Crystal & Symmetry & Case & Method & Result \\
\hline
RbAgCu2H4 & #216 & - & hybrid DFT (HSE06) & density 5.039 g cm⁻³; average distance from each atom to its closest neighbor 2.002 Å; unit cell dimension a 7.534 Å; mean distance between the silver site and the 20 closest atoms 3.179 Å \\
BeSe2 & C2/m & at 2 GPa & DFT (PBEsol) & density 5.125 g cm⁻³; average distance from each atom to its closest neighbor 2.377 Å; minimum Be–neighbor distance d_min 2.377 Å \\
Al5P2AsSb2 & #8 & - & hybrid DFT (HSE06) & density 3.546 g cm⁻³; average distance from each atom to its closest neighbor 2.446 Å; unit cell dimension a 7.071 Å; b-axis length 20.46 Å; c-axis lattice parameter 7.066 Å; β angle of the conventional unit cell 109.2 deg \\
TiBi & #198 & - & DFT (PBEsol) & density 10.18 g cm⁻³; average distance from each atom to its closest neighbor 2.848 Å; unit cell dimension a 5.513 Å; mean distance between the titanium site and the 13 closest atoms 3.154 Å \\